[r2SCAN] rhombohedral Cr3MgS8V [R3m, no. 160]: net magnetization = 0.69 μB per atom